Computed values

Within GFN1-xTB (tight binding), rhombohedral ordered Ge0.75Si0.25 in R3m is found to have a calculated E_gap of 0.21 eV. cubic HfSiO4 (hafnium orthosilicate) in F-43m (+2% biaxial strain in the (001) plane, other dimensions held) was studied in GW (G0W0 from LDA), where its calculated E_gap equals 7.18 eV. In experiments on unstrained HfSiO4 (amorphous), the band gap is 6.0 eV.